| compound | space group | method | abs. cross section per particle volume (small sphere in water, 400–700 nm) [μm²/μm³] | abs. cross section per particle volume (small sphere in water, 700–1350 nm) [μm²/μm³] |
|---|---|---|---|---|
| Sn4Pd | Ccce, no. 68 | DFT-r2SCAN | 8.9 | 2.8 |
| Bi3Pt2Ca3 | Cmcm, no. 63 | r2SCAN+rVV10 | 15 | 6.1 |
| ZnIr3Ca3 | Cmcm, no. 63 | DFT-r2SCAN | 17 | 6.4 |
| Sr2RhBiN | P4/mmm | r2SCAN+rVV10 | 23 | 8.9 |
| RhTi2Ge2 | P4/mbm, no. 127 | DFT-r2SCAN | 12 | 4.6 |
| Sn2CuPd6 | P42/mnm, no. 136 | DFT-r2SCAN | 25 | 5.1 |
| AuCoTh2 | P21/m, no. 11 | DFT-r2SCAN | 15 | 4.4 |
| WVB2 | Pmc21, no. 26 | DFT-r2SCAN | 15 | 5.3 |
| Mg8NiIn5 | I-4 | DFT-r2SCAN | 7.7 | 1.9 |
| Pt2Pd2Ni | I4/mmm, no. 139 | DFT-r2SCAN | 14 | 2.5 |
| Y2CaCSb | P4/mmm, no. 123 | DFT-r2SCAN | 13 | 11 |
| Sr2Cu3In | Fmmm | DFT-r2SCAN | 30 | 6.5 |
| Ag5PtY6 | Cmmm, no. 65 | DFT-r2SCAN | 34 | 6.9 |
| Zr8C3N3S2 | P-3m1, no. 164 | DFT-r2SCAN | 24 | 4.4 |
| SrCaPd4Sn2 | P-6m2 | DFT-r2SCAN | 33 | 7.8 |
| AgLa2Si | Amm2, no. 38 | DFT-r2SCAN | 20 | 5.6 |